* Ca3Rh6Si5 (No. 59): r2SCAN bare plasma frequency ωpl 3.02 eV, Fermi velocity vF (rms) 4.31 ×10⁵ m/s, product of resistivity and mean free path 24.6 ×10⁻¹⁶ Ω m², smallest intraband plasma frequency 1.66 eV, maximum Drude plasma frequency 4.22 eV, resistivity–mean free path product along the best axis 13.2 ×10⁻¹⁶ Ω m²
* Pt3Ag2 (No. 166): r2SCAN electronic density of states at the Fermi level N(EF) 0.75 per eV per atom
* La5YN5 (No. 12): r2SCAN C46 1.2 GPa
* Cd3Ge5Cl16 (Cm): r²SCAN+rVV10 band center ε_3p − E_VBM of occupied Cl states -2.52 eV
* Ag12Al3Sn (No. 123): r2SCAN interband contribution to ε2 at 0.5 eV 55, interband contribution to ε2 at 0.75 eV 35, interband contribution to ε2 at 1 eV 22, interband contribution to ε2 at 1.25 eV 17, interband contribution to ε2 at 1.5 eV 12, interband contribution to ε2 at 2 eV 8.1
* RbGaPH (No. 156): r2SCAN splitting of the top two valence bands 0.00 eV
* Mg2InBi2 (No. 127): r²SCAN+rVV10 theoretical band-gap energy (incl. SOC) 0.00 eV
* Rb2BaTlAs2 (No. 26): r²SCAN+rVV10 formation energy -0.7 eV per atom
* Nb3Si(PO4)6 (No. 146): r2SCAN O 2p orbital occupancy per atom 4.8, band center ε_2p − E_VBM of occupied O states -6.25 eV
* cubic KCaF3: r2SCAN cell volume per atom 17 A^3/atom
* KAlTi2O6 (No. 15): r²SCAN shifted to the HSE06 gap photon energy hν at the 1 per micron onset of direct absorption 5.06 eV, theoretical E_onset − Eg 0.03 eV, photon energy hν at the 10 per micron onset of direct absorption 5.36 eV, α at 589 nm (direct transitions only) 0.00 per μm, ideal solar conversion efficiency of a 0.5 micron thick PV cell without phonon-assisted absorption 0.0 %
* K2Cu(SeO3)2 (No. 12): r2SCAN me* (DOS) 14 m0, effective conduction band density of states (300 K) 1.4e+21 per cm³, energy offset of the next same-spin conduction band 2.39 eV, mh* 5.5 m0, hole density-of-states effective mass 7.2 m0, Nv at 300 K 4.8e+20 per cm³